{"formula": "AsClSe", "sg": "C2/m, monoclinic", "xc": "PET-OMat-S+D3(BJ) (machine-learned potential)", "Hill shear modulus [GPa]": 9.96, "isotropic Young's modulus in the Voigt–Reuss–Hill (VRH) scheme [GPa]": 26.17, "ν_VRH": 0.314}